| formula | symmetry | system | method | remark | result |
|---|---|---|---|---|---|
| organosilicate glass (SiCOH) with CH3/Si = 2/3 (Si27C18O45H54 model) | - | one He atom, lowest-energy site in one cell, centered 2.76 Å from the nearest atom of the pristine glass, shortest contact He–H 2.78 Å | r2SCAN on r2SCAN+rVV10 geometries | not checked against measurements; the glass is a bond-switching model | solution energy (from the free gas, negative if bound) 0.00 eV |
| an extra Ba atom in organosilicate glass (SiCOH) with two methyl groups to three Si | - | charge +1, Fermi level at mid-gap, mean over cells' lowest sites | DD-PBE0 on r2SCAN geometries | not checked against measurements; the glass is a bond-switching model | solution energy (against a free Ba atom) -2.77 eV |
| TaSi2 | P6222 | F trapped at a vacancy of Ta, F next to 2 Si, including the vacancy's formation, F taken from HF with release of H2, removed Ta referred to the pure element | r²SCAN | not checked against measurements | solution energy (without zero-point energy) 4.73 eV; solution energy (with zero-point energy) 4.67 eV |
| nickel monoaluminide | Pm-3m, No. 221 | V_Al–S complex, S neighboring 8 Ni and 6 Al, vacancy creation included, reference states: S2(g) for added S, elemental aluminum for removed Al | r2SCAN+rVV10 on rescaled r2SCAN geometries | not checked against measurements | solution energy (without zero-point energy) 1.94 eV; solution energy (with zero-point energy from r2SCAN) 1.93 eV |
| Ir | Fm-3m | O trapped at a vacancy, O next to 3 Ir, including the vacancy's formation, O taken from O2 gas | RPBE on rescaled r2SCAN geometries | not checked against measurements | solution energy (without zero-point energy) 2.08 eV; solution energy (with zero-point energy from r2SCAN) 2.13 eV |
| tantalum | Im-3m, No. 229 | interstitial fluorine atom, most favorable position, F 6-fold coordinated by Ta, with respect to F in gaseous F2 | r²SCAN | not checked against measurements | solution energy (without zero-point energy) -1.86 eV; solution energy (with zero-point energy) -1.84 eV |
| cobalt disilicide | Fm-3m, No. 225 | tantalum replacing cobalt | PBEsol on r2SCAN geometries | not checked against measurements | solution energy (against bulk Ta and bulk Co) 3.18 eV |
| amorphous phase of Si2N2O | - | one Kr atom, lowest-energy site in one cell, centered 2.68 Å from the nearest atom of the pristine glass, shortest contact Kr–N 2.81 Å | rev-vdW-DF2 on r2SCAN+rVV10 geometries | not checked against measurements; a learned potential made the glass; bonds of the glass change; counted from a lower form of the glass | solution energy (from the free gas, negative if bound) 0.67 eV |